A surface Hf atom (bonded to 5 O and F, and to F of the adsorbate; 3.3 Å below the adsorbate-free surface's top heavy atom) beside intact adsorbed MoF6 on a-HfO2 (6.7 F/nm²) (coverage 0.84 per nm²) was studied in r²SCAN+rVV10 (remark: one small patch, and a learned potential made the glass; the surface is metastable, as it has a lower form; a bond of the surface opens), where its smallest bonded Hf–O distance equals 1.99 Å, its maximum Hf–O bond length equals 2.31 Å, its internuclear distance of the hafnium-fluorine bond equals 2.18 Å and its surface–adsorbate Hf–F bond length equals 2.14 Å.